DFT results

PBEsol run on TaRu4CN4 (P3m1, #156), same cell size and shape as TaMo4CN4 finished: average DOS within approximately ±0.2 eV of the Fermi level = 0.785 states/eV per atom
LDA run on Zr3SeTe5 (P3m1, #156), +1.6% (0001) biaxial strain, out-of-plane dimension fixed finished: average DOS within approximately ±0.2 eV of the Fermi level = 0.276 states/eV per atom
r²SCAN+rVV10 run on HfSeTe (P3m1, #156), +1.2% [11-20] uniaxial strain finished: average DOS within approximately ±0.2 eV of the Fermi level = 0.176 states/eV per atom
r²SCAN+rVV10 run on TaAu (Cmcm, #63), same cell size and shape as TaPt finished: average DOS within approximately ±0.2 eV of the Fermi level = 0.831 states/eV per atom, mean magnitude of the group velocity on the Fermi surface = 3.947 10⁵ m/s
r2SCAN run on Cd2YSi2 (I4/mmm, #139) finished: average DOS within approximately ±0.2 eV of the Fermi level = 0.273 states/eV per atom, direction-averaged Drude plasma frequency = 5.622 eV, free-carrier plasma energy in the ab plane = 5.063 eV, ω_p ∥ c = 6.598 eV, direction-averaged ρλ = 14.55 10⁻¹⁶ Ω m², basal-plane resistivity scaling figure of merit (ρ_0λ) = 17.15 10⁻¹⁶ Ω m²
HSE06 run on HfZrMoCu (F-43m), on the lattice of HfZrMoIr finished: average DOS within approximately ±0.2 eV of the Fermi level = 0.578 states/eV per atom, mean magnitude of the group velocity on the Fermi surface = 4.739 10⁵ m/s
r2SCAN run on RhAsTe (Pmn21, #31) finished: average DOS within approximately ±0.2 eV of the Fermi level = 0.095 states/eV per atom, polycrystalline shear modulus in the Voigt-Reuss-Hill approximation = 71.90 GPa, aggregate Young's modulus Y (VRH) = 180.8 GPa, ν_VRH = 0.258, polycrystalline P-wave velocity = 5.177 km s⁻¹, shear sound speed (polycrystalline) = 2.958 km s⁻¹
SCAN+rVV10 run on Mo2GaC (R3m, #160) finished: average DOS within approximately ±0.2 eV of the Fermi level = 0.473 states/eV per atom, mean magnitude of the group velocity on the Fermi surface = 4.863 10⁵ m/s
MS-PBEl run on V3PtN (Pmmm, #47) finished: average DOS within approximately ±0.2 eV of the Fermi level = 0.784 states/eV per atom
WC run on Hf2GaN (P63/mmc, #194) finished: average DOS within approximately ±0.2 eV of the Fermi level = 0.302 states/eV per atom
HSE06 run on MoAlO4 (Cmmm) finished: average DOS within approximately ±0.2 eV of the Fermi level = 0.060 states/eV per atom, polycrystalline shear modulus in the Voigt-Reuss-Hill approximation = 152.7 GPa, aggregate Young's modulus Y (VRH) = 382.9 GPa, ν_VRH = 0.254, polycrystalline P-wave velocity = 9.343 km s⁻¹, shear sound speed (polycrystalline) = 5.362 km s⁻¹
PBEsol run on BaAu (P63/mmc, #194), same cell size and shape as BaIr finished: average DOS within approximately ±0.2 eV of the Fermi level = 0.755 states/eV per atom, mean magnitude of the group velocity on the Fermi surface = 4.207 10⁵ m/s, direction-averaged Drude plasma frequency = 3.994 eV, free-carrier plasma energy in the ab plane = 3.360 eV, ω_p ∥ c = 5.029 eV, direction-averaged ρλ = 16.19 10⁻¹⁶ Ω m²
HSE06 run on TiAg2Al3 (Pm, #6), same cell size and shape as TiCu2Al3 finished: average DOS within approximately ±0.2 eV of the Fermi level = 0.261 states/eV per atom
HISS run on VCu3 (Pm-3m, #221), same cell size and shape as VIr3 finished: average DOS within approximately ±0.2 eV of the Fermi level = 0.367 states/eV per atom, spin polarisation of the electronic states near the Fermi level = 3.11 %, max. atomic spin moment m_s = 2.699 μB
PBEsol run on CsCl-type RhIn (Pm-3m, #221), -3% (001) biaxial strain, out-of-plane dimension fixed finished: average DOS within approximately ±0.2 eV of the Fermi level = 0.436 states/eV per atom, mean magnitude of the group velocity on the Fermi surface = 5.111 10⁵ m/s, energy relative to the unstrained structure = 32.84 meV per atom, half-trace of the in-plane stress tensor (compression negative) = -11.97 GPa
LAK run on InZn5 (P4/mmm, #123) finished: average DOS within approximately ±0.2 eV of the Fermi level = 0.286 states/eV per atom
vdW-DF3-opt2 run on Sr2PtPd3 (R-3m, #166) finished: average DOS within approximately ±0.2 eV of the Fermi level = 0.541 states/eV per atom
r2SCAN run on ScRhPt2 (P4/mmm, #123), +1% [100] uniaxial strain finished: average DOS within approximately ±0.2 eV of the Fermi level = 0.808 states/eV per atom, mean magnitude of the group velocity on the Fermi surface = 4.427 10⁵ m/s, energy relative to the unstrained structure = 1.007 meV per atom, σ (uniaxial, tension positive) = 2.127 GPa
LDA run on InGa2BAs4 (R3m, #160), biaxially strained by -1.6% in the (0001) plane finished: average DOS within approximately ±0.2 eV of the Fermi level = 0.035 states/eV per atom
OFR2 run on MgScInGa (Pmmm, #47) finished: average DOS within approximately ±0.2 eV of the Fermi level = 0.309 states/eV per atom, mean magnitude of the group velocity on the Fermi surface = 7.632 10⁵ m/s
HSE06 run on Ru3Ir (Pmm2, #25), same cell size and shape as Ru3Ni finished: average DOS within approximately ±0.2 eV of the Fermi level = 0.626 states/eV per atom, mean magnitude of the group velocity on the Fermi surface = 7.187 10⁵ m/s
rev-vdW-DF2 run on Ca2AuCu (P4/mmm, #123) finished: average DOS within approximately ±0.2 eV of the Fermi level = 0.699 states/eV per atom, mean magnitude of the group velocity on the Fermi surface = 6.123 10⁵ m/s
MS-B86bl run on ZrPtNiZn (I-4m2, #119) finished: average DOS within approximately ±0.2 eV of the Fermi level = 0.611 states/eV per atom, mean magnitude of the group velocity on the Fermi surface = 4.665 10⁵ m/s
r²SCAN+SOC run on V2Al3 (C2/m, #12) finished: average DOS within approximately ±0.2 eV of the Fermi level = 0.343 states/eV per atom
r2SCAN run on WTaMoRu (P4mm, #99), same cell size and shape as TiTaMoRu finished: average DOS within approximately ±0.2 eV of the Fermi level = 0.635 states/eV per atom, mean magnitude of the group velocity on the Fermi surface = 3.747 10⁵ m/s, direction-averaged Drude plasma frequency = 4.037 eV, free-carrier plasma energy in the ab plane = 4.281 eV, ω_p ∥ c = 3.498 eV, direction-averaged ρλ = 14.55 10⁻¹⁶ Ω m²
HISS run on CaCuB (P-6m2) finished: average DOS within approximately ±0.2 eV of the Fermi level = 0.514 states/eV per atom
vdW-DF3-opt1 run on TiTaSb (I4/mmm) finished: average DOS within approximately ±0.2 eV of the Fermi level = 0.636 states/eV per atom
r2SCAN run on Sc2AlIn (Fm-3m) finished: average DOS within approximately ±0.2 eV of the Fermi level = 0.464 states/eV per atom, mean magnitude of the group velocity on the Fermi surface = 2.913 10⁵ m/s
PBEsol run on Cr2InB (P63/mmc, #194) finished: average DOS within approximately ±0.2 eV of the Fermi level = 0.907 states/eV per atom, spin polarisation of the electronic states near the Fermi level = 5.96 %, polycrystalline shear modulus in the Voigt-Reuss-Hill approximation = 103.3 GPa, aggregate Young's modulus Y (VRH) = 256.3 GPa, elastic modulus C11 = 287.6 GPa, elastic modulus C12 = 87.49 GPa
r²SCAN+SOC run on ordered Ge0.5Si1.5C3 (Cm, #8), under 10 GPa finished: average DOS within approximately ±0.2 eV of the Fermi level = 0.138 states/eV per atom
MS-PBEl run on Rh3Si (I4/mcm, #140) finished: average DOS within approximately ±0.2 eV of the Fermi level = 0.756 states/eV per atom
PBEsol run on Ti3Ni2Zn3 (P-62m, #189) finished: average DOS within approximately ±0.2 eV of the Fermi level = 0.832 states/eV per atom, polycrystalline shear modulus in the Voigt-Reuss-Hill approximation = 56.61 GPa, aggregate Young's modulus Y (VRH) = 149.5 GPa, elastic modulus C11 = 219.1 GPa, elastic modulus C12 = 102.0 GPa, elastic modulus C13 = 107.0 GPa